Simulation summary

CsRbO2 (space group Imm2), (100) surface, 10.5 Å film; TPSS; E_vac − E_VBM: 1.93 eV
AlB3N4 (space group P3m1), (11-20) surface, 5.4 Å film; PBE; E_vac − E_VBM: 5.47 eV
Ge2SiC (space group R3m), (11-20) surface, 3.5 Å film; PBE; E_vac − E_VBM: 4.90 eV
3R-MoTe2, nanosheet, 1 layer; PW91; E_vac − E_VBM: 4.92 eV [experiment: MoTe2 (P63/mmc): ionisation energy = 4.9 eV ((0001) face, photoemission)]